Computed values

the gas-phase reaction CF2C(OH)CHC(CF3)OH → CF2C(O)CHC(CF3)OH + H was studied in r2SCAN+rVV10//PBE0-D3(BJ) (remark: not checked against measurements), where its molar enthalpy of reaction at 298 K equals 267.2 kJ mol⁻¹.
Within DFT (r2SCAN), a Ga atom (bonded to 4 O; 3.20 Å from the defect) at an O vacancy holding one H (charge +1; as H on metal; the missing O was bonded to 2 In and 1 Ga; nearest metals In at 2.0 Å, Ga at 2.0 Å, In at 2.1 Å, Ga at 3.2 Å and Zn at 3.6 Å) in amorphous In-Ga-Zn oxide (In:Ga:Zn = 2:1:2) (remark: not checked against measurements; a learned potential made the glass; includes a lasting rearrangement of the glass; without the cell's charged background, about 0.2 eV higher per unit of positive charge; with the core hole its sign may differ) is found to have an initial-state chemical shift of the Ga 1s binding energy from its mean in the defect-free film of -0.10 eV and an initial-state Ga 1s core-level binding energy shift relative to the same atom in the defect-free structure of -0.18 eV.
Within r2SCAN+rVV10, the reaction F* + H* → HF(g) (recombinative desorption) at facing atoms of two dimer rows (Si-F and Si-H) on (001)-(2×1) surface of Si, clean away from the reaction site (in-plane supercell area 2.36 nm²) (remark: a state with two lone dangling bonds may have a lower, spin-polarized form) is found to have a difference in zero-point energy between the separated products and the reactant state (products minus reactant) of -0.05 eV.
Within r2SCAN + T-matrix and Boltzmann transport, silver at the zinc position in wurtzite ZnO (-1 charge state, 1 × 10²⁰ defects per cm³, excluding scattering by free carriers, isotropic average) (remark: this method missed its lab check on dopants that give free carriers; the defect's scattering is probably a little low; rough, as an atom is too loosely held to be harmonic) is found to have a drop in κ_lat at room temperature of 44 % and an added lattice thermal resistivity Δ(1/κ_L) at room temperature of 17 m K/kW.
the reaction Co(acac)2* → Co(CH3C(O)CHC(CH2)O)(acac)* + H* on Al/Co-terminated CoAl(110) (acac: acetylacetonate) was studied in harmonic transition-state theory on r2SCAN+rVV10//rev-vdW-DF2 (remark: the same calculation in rev-vdW-DF2 missed its lab check on barriers; the program warned about an electronic state; the energy of spin polarization is rev-vdW-DF2's; may be bound too weakly, as this method favours another spin; the slab's lower magnetic state isn't used), where its log10 of the reverse rate coefficient in s⁻¹ per surface site at 300 °C, for unit coverages of the reacting species equals 5.1.
Within DFT (r2SCAN), a pair made of interstitial fluorine and a substitutional tin impurity in diamond-cubic Ge (Fd-3m, No. 227) (at the measured lattice, charge +1, C1 but nearly Cs symmetry, atom: the defect's F, with 1 Ge and 1 Sn as neighbours) is found to have a Ge–F–Sn bond angle of 136 °.
Within transition-state theory on RPBE with r2SCAN+rVV10's prefactor, a single Co adatom at a close-packed step of Au(100) (remark: the same calculation in r2SCAN+rVV10 missed its lab check on barriers; the prefactor is assumed, and may be tenfold off) is found to have a per-path rate constant for interlayer exchange down the step at 25 °C of 1.3e+10 s⁻¹, a per-path rate constant for interlayer exchange down the step at 100 °C of 4.1e+10 s⁻¹ and a per-path rate constant for interlayer exchange down the step at 250 °C of 1.6e+11 s⁻¹.
Platinum at the silicon position in 3C-SiC (3C polytype, charge +1, spin 1/2, about C1 symmetry, nucleus: Si with 4 C at 1.88 Å, 3.1 Å from the atom with the most spin) was studied in PBEsol on HSE06 geometries, where its Voronoi spin population of the atom equals 0.011 electrons.
Within r2SCAN+rVV10, the band of the antisymmetric Ru-O stretch of O bonded to four Ru (the higher in wavenumber of 2 such; one mode per cell) at the reacting site after the step RuCp2 → Ru(C5H5)* + C5H5* on Ru(0001) with a (2×2) O adlayer at quarter-monolayer coverage in hcp hollows (1.0 nm² per periodic cell) (remark: not checked against measurements; the product may have lower forms) is found to have a per-cell infrared absorption intensity for light polarized normal to the surface of 0.1 km/mol.
A suspended (010)-oriented film, 3.96 nm in thickness, of orthorhombic ZrSi2 (Cmcm, No. 63) (26-atomic-layer slab, both surfaces Si-terminated, unrelaxed spacing of 2.14 Å to the subsurface Zr layer, T = 300 K, transport along [001]) was studied in DFT (r2SCAN) (remark: not checked against measurements), where its ballistic conductance per width G/W at -0.2 eV relative to the Fermi level equals 19.2 G₀/nm, its ballistic conductance per width G/W at -0.1 eV relative to the Fermi level equals 19.3 G₀/nm, its ballistic conductance per width G/W at +0.1 eV relative to the Fermi level equals 20.1 G₀/nm and its ballistic conductance per width G/W at +0.2 eV relative to the Fermi level equals 20.9 G₀/nm.
Within r2SCAN+rVV10, the band of the Mo-C stretch of CH2 bonded to C and Mo (one mode per cell) at the reacting site after the step O-MoCl4* + AlEt3 → O-MoEtCl3* + AlEt2Cl (earlier: MoCl5 binds at O-H and loses Cl as HCl) on α-cristobalite SiO2(101) with 4.9 single silanols per nm² (1.6 nm² cell) (remark: such values missed their lab check in r2SCAN+rVV10; the product may have lower forms) is found to have a vibrational frequency in the harmonic approximation of 532 cm-1 and a harmonic wavenumber with deuterium substituted for hydrogen of 482 cm-1.
Within r2SCAN ΔSCF, an O atom (neighbours In at 2.16 Å (which has 6 O), In at 2.17 Å (6 O), In at 2.19 Å (5 O), In at 2.20 Å (5 O); 2.98 Å from the defect) at an O vacancy (charge +2; the missing O was bonded to 2 In and 2 Zn; nearest metals In at 2.3 Å, In at 2.6 Å, Zn at 2.7 Å, Zn at 3.0 Å and Zn at 3.1 Å) in amorphous InGaZnO_x (In/Ga/Zn molar ratio 2/1/3) (remark: not checked against measurements; a learned potential made the glass; without the cell's charged background, about 0.2 eV higher per unit of positive charge) is found to have an O 1s core-level shift (CLS) from the mean O binding energy in the pristine film of 0.47 eV.